Simulation summary

Calculations on SrPbAl2O6 in No. 225 with MACE-MPA-0 (machine-learned potential) (remark: doubtful: the cell and its end members may not have kept one structure) yield an excess enthalpy over a mechanical mixture of Pm-3m SrAlO3 and Pm-3m PbAlO3 of -14.61 meV/atom.